formula  symmetry  system  method  remark  isotropic ⁹¹Zr hyperfine coupling a [MHz]
monoclinic ZrO2  -  Cl-on-O substitution neighboring a Ta-on-Zr substitution, charge -1, spin 1/2, on the O site with 3 Zr at a mean 2.09 Å, about C1 symmetry, nucleus: Zr with 7 O at 2.07 to 2.30 Å, 3.39 Å from the atom with the most spin  PBEsol on HSE06 geometries  hardly checked against measurements for such a metal; this charge is never the stable one; the isotropic part is numerically unsure by about 3 MHz; the isotropic part lacks core polarization  -6.32
ZrSiO4  I41/amd  N on O's site, charge +2, spin 1/2, about C1 symmetry, nucleus: Zr with 7 O at 2.02 to 2.45 Å and 1 N at 2.21 Å, 2.21 Å from the atom with the most spin  r2SCAN on HSE06 geometries  a lower, rearranged state exists; the isotropic part is numerically unsure by about 3 MHz; the isotropic part lacks core polarization; in a test radical the isotropic part was over 25% off the all-electron value  6.88
HfZrO4  Pc  Ga-on-Hf substitution neighboring a La-on-Hf substitution, polar orthorhombic phase, Hf and Zr in alternate (001) planes, charge -1, spin 1/2, about C1 symmetry, nucleus: Zr with 7 O at 2.05 to 2.24 Å, 2.24 Å from the atom with the most spin  r2SCAN on HSE06 geometries  this charge is never the stable one; the isotropic part is numerically unsure by about 3 MHz; the isotropic part lacks core polarization; in a test radical the isotropic part was over 25% off the all-electron value  12.1